Computed values

r2SCAN meta-GGA run on Mg6MnSe8 (Fm-3m) finished: average net Bader charge per Mg atom = 1.69 e, average net Bader charge per Mn atom = 1.21 e, average net Bader charge per Se atom = -1.42 e
r2SCAN+rVV10 run on Cs4CuP2Cl12 (C2/m) finished: Cl 3p-band center vs. VBM (occupied states) = -2.71 eV
r2SCAN meta-GGA run on CuHf2Ge (#11) finished: mean imaginary part of the interband dielectric function from 800 to 2500 nm = 28
r2SCAN meta-GGA run on AlGaAg4 (#2) finished: ħω_p = 6.58 eV, rms Fermi velocity ⟨v_F²⟩^(1/2) = 10.3 ×10⁵ m/s, resistivity–mean free path product (ρλ) = 12.4 ×10⁻¹⁶ Ω m², minimum plasma energy ħω_p = 5.92 eV, maximum Drude plasma frequency = 7.06 eV, figure of merit ρλ along the optimal transport axis = 11.1 ×10⁻¹⁶ Ω m²
r2SCAN meta-GGA run on Ru5La2B4 (#69) finished: volume-normalised absorption cross-section of a small spherical particle in water over 400–700 nm = 14 μm²/μm³, volume-normalised absorption cross-section of a small spherical particle in water over 700–1350 nm = 7.0 μm²/μm³
r2SCAN+rVV10 run on In3ScY2Te6 (#12) finished: B/G = 1.51, P-wave velocity V_P = 3.35 km s⁻¹, sound velocity v_T (shear mode) = 1.98 km s⁻¹, mean sound velocity v_m = 2.20 km s⁻¹, Debye temperature T_D = 206 K, κ_L,min = 0.40 W/(m K)
r2SCAN meta-GGA run on SnRh3 (#194) finished: E_f = -0.27 eV per atom
r2SCAN meta-GGA run on Au2Pt5La5 (#12) finished: DOS(E_F) = 0.56 per eV per atom
r2SCAN+rVV10 run on CaCeAg2Cl8 (P2/m) finished: b-axis hole effective mass = 1.1 mₑ, hole effective mass m_h* at 11° to the [101] axis = 12 mₑ
r2SCAN meta-GGA run on AlCrW (#156) finished: magnitude of m_s(W) with SOC = 0.57 μ_B, magnitude of m_s(Cr) with SOC = 2.02 μ_B
r2SCAN meta-GGA run on LuLi3Br6 (#5) finished: E_g (r2SCAN, no SOC) = 4.95 eV
r2SCAN meta-GGA run on HgCu2SiSe3S (#8) finished: m_h* (9° from a*) = 0.43 mₑ, b-axis hole effective mass = 0.84 mₑ, m_h* (9° from c) = 1.9 mₑ